DFT results

HSE06 with spin-orbit coupling run on rock-salt CdS (Fm-3m) finished: excess of the least direct gap over the band gap by HSE06 with spin-orbit coupling = 1.60 eV, narrowing of HSE06's band gap by spin-orbit coupling = 0.01 eV
r²SCAN+rVV10 run on Ba2CoRhN2 (P-3m1) finished: shear modulus = 25 GPa, Young's modulus = 66 GPa
HSEsol run on GeS2 (Fdd2) finished: net magnetic moment = 0.00 μB per atom
DFT (r2SCAN) run on BaCuSF (P4/nmm) finished: formation energy = -2.28 eV per atom